Simulation summary

## LaZrSi3 in P63/mmc
DFT-PBEsol results
lowest optical phonon at the zone centre (negative if imaginary): 80.71 cm⁻¹
resistivity from phonons at 300 K (in the basal plane): 24.34 μΩ cm
resistivity from phonons at 300 K (along c): 28.39 μΩ cm
electron-phonon coupling constant λ: 0.219
electrons' mean free path at 300 K: 12.34 nm